Relaxed structures from a DFT study of the aqueous cleavage of the Zn-Te bond of Zn(OH)(H2O)2-TeH (a cluster model of ZnTe) by HCl; 3 further explicit waters, its parts already together

They can include metastable forms and fragments. Learned potentials proposed many of the starting structures.

The reactants' complex (1 Cl, 13 H, 6 O, 1 Te and 1 Zn atoms, singlet), relaxed in B3LYP-D4 in a continuum of water:
22
pbc="F F F"
O 0.436 -1.207 -0.832
Zn -1.363 -0.241 -0.901
O -1.122 1.179 0.576
O -0.887 1.012 -2.479
Te -3.484 -1.673 -0.856
Cl 0.651 3.223 -1.005
O 2.206 0.69 -0.013
O 0.192 -2.511 1.524
O 0.731 0.112 2.242
H 1.158 -0.561 -0.62
H -0.539 0.825 1.299
H -0.622 1.946 0.204
H -1.657 1.354 -2.963
H -0.389 1.81 -2.154
H -2.733 -2.908 -1.687
H 1.855 1.548 -0.353
H 1.442 0.337 1.596
H 3.156 0.689 -0.209
H -0.76 -2.677 1.613
H 0.396 -1.809 -0.04
H 0.992 0.509 3.087
H 0.341 -1.646 1.972

The products' complex (1 Cl, 13 H, 6 O, 1 Te and 1 Zn atoms, singlet), relaxed in B3LYP-D4 in a continuum of water:
22
pbc="F F F"
O 0.722 -2.479 1.026
Zn 1.013 -0.516 1.425
O 1.626 0.26 -0.333
O -0.932 0.053 1.589
Te 1.311 3.712 0.192
Cl 2.301 -0.102 3.193
O -1.528 1.692 -0.425
O -0.408 -0.186 -2.037
O -0.94 -2.658 -0.994
H 0.111 -2.621 0.234
H 0.964 0.07 -1.053
H 1.644 1.252 -0.258
H -1.229 0.688 0.875
H -1.162 0.467 2.436
H 1.028 3.406 1.81
H -0.743 -3.354 -1.64
H -0.831 2.391 -0.336
H 1.534 -2.978 0.842
H -0.357 0.022 -2.983
H -0.958 0.522 -1.622
H -2.376 2.162 -0.469
H -0.792 -1.806 -1.473

An intermediate (1 Cl, 13 H, 6 O, 1 Te and 1 Zn atoms, singlet), relaxed in B3LYP-D4 in a continuum of water:
22
pbc="F F F"
O 0.963 -0.204 -1.448
Zn -0.794 -1.208 -0.975
O 1.272 0.251 1.886
O -1.177 -0.353 0.886
Te -2.636 -0.559 -2.688
Cl -0.091 -3.329 -0.429
O 2.546 -1.626 0.305
O 0.758 2.161 -0.157
O -2.063 2.031 -0.15
H 0.974 1.702 0.681
H 1.847 -0.424 1.458
H 1.49 0.236 2.83
H -1.576 0.53 0.706
H -0.322 -0.162 1.353
H -3.844 -1.252 -1.771
H 3.457 -1.956 0.272
H 1.702 -0.631 -0.955
H 0.911 0.719 -1.072
H -0.217 2.262 -0.138
H 1.968 -2.411 0.227
H -2.766 2.635 0.136
H -2.401 1.587 -0.956

The products' complex (1 Cl, 13 H, 6 O, 1 Te and 1 Zn atoms, singlet), relaxed in B3LYP-D4 in a continuum of water:
22
pbc="F F F"
O 0.803 -1.693 -0.122
Zn -0.158 -0.158 1.092
O -0.091 1.034 -0.712
O -2.099 -0.833 0.429
Te 3.478 0.163 -1.626
Cl -0.189 -1.389 3.085
O 1.781 0.759 1.464
O -1.129 1.589 1.964
O -1.957 -0.287 -2.257
H 1.216 -2.378 0.428
H -0.698 0.662 -1.393
H 0.803 0.965 -1.101
H -2.253 -1.764 0.651
H -2.181 -0.77 -0.552
H 2.597 1.214 -2.58
H -2.674 0.161 -2.734
H 2.354 0.662 0.663
H 1.552 -1.275 -0.616
H -0.718 2.422 1.677
H -1.061 1.594 2.932
H 2.253 0.292 2.172
H -1.629 -0.971 -2.863
